Simulation summary

Crystal, Symmetry, System, Method, Remark, Result
Pt10PbGe, "P-1, triclinic", -, MACE-MPA-0 (machine-learned potential), -, lowest optical phonon at the zone centre (negative if imaginary) 37.54 cm⁻¹
PdPt2Bi2, "R-3m, rhombohedral", +1% biaxial strain parallel to (0001), r2SCAN, -, lowest optical phonon at the zone centre (negative if imaginary) 72.62 cm⁻¹
WC-type zirconium monotelluride, -, under uniaxial strain of -1.5% in the [11-20] direction, CHGNet 0.3.0 (machine-learned potential), doubtful: it relaxed to a cell whose proportions differ from the given one's by over 8%, lowest optical phonon at the zone centre (negative if imaginary) 114.7 cm⁻¹
Co2IrZn, "P4/mmm, tetragonal", -, r2SCAN, -, lowest optical phonon at the zone centre (negative if imaginary) 135.2 cm⁻¹
1:2 ordered perovskite barium calcium tantalate, -, applied [1-100]–[11-20] shear of +4.5%, PBEsol, -, lowest optical phonon at the zone centre (negative if imaginary) -59.19 cm⁻¹; mean electronic relative permittivity 4.627; long-wavelength refractive index (mean over directions) 2.151
hexagonal strontium aluminate, "P6322, hexagonal", in the BaAl2O4 lattice, HSE06, -, lowest optical phonon at the zone centre (negative if imaginary) -103.1 cm⁻¹
La2ScGe2, "Immm, orthorhombic", -, PET-OMAD-S (machine-learned potential), -, lowest optical phonon at the zone centre (negative if imaginary) 86.76 cm⁻¹
SnGe3, R-3m, +2% uniaxial strain along [11-20], PBEsol, -, lowest optical phonon at the zone centre (negative if imaginary) 36.31 cm⁻¹
Na2HgSiS4, "I-42m, tetragonal", -, vdW-DF3-opt2, -, lowest optical phonon at the zone centre (negative if imaginary) 40.83 cm⁻¹
SiC, Cmmm, -0.8% biaxial strain in the (001) plane, rev-vdW-DF2, -, lowest optical phonon at the zone centre (negative if imaginary) 239.5 cm⁻¹
Cd2Hg5Te7, "R3m, rhombohedral", -, PET-OMat-S (machine-learned potential), -, lowest optical phonon at the zone centre (negative if imaginary) 14.87 cm⁻¹
KVCl3, "P63/mmc, hexagonal", -, PBEsol, not the ground state, lowest optical phonon at the zone centre (negative if imaginary) -33.87 cm⁻¹
InGaSTe, "P-3m1, trigonal", -0.5% biaxial strain parallel to (0001), rVV10, -, lowest optical phonon at the zone centre (negative if imaginary) 19.47 cm⁻¹
Ni3PdGa8, "Pm-3m, cubic", -, PBEsol, -, lowest optical phonon at the zone centre (negative if imaginary) 101.6 cm⁻¹
Ag2Al2SSe3, "C2, monoclinic", under uniaxial strain of +1.2% in the [100] direction, PBEsol, -, lowest optical phonon at the zone centre (negative if imaginary) 24.84 cm⁻¹
W, Pm-3n, -0.5% uniaxial strain along [110], MACE-MPA-0 (machine-learned potential), -, lowest optical phonon at the zone centre (negative if imaginary) 71.63 cm⁻¹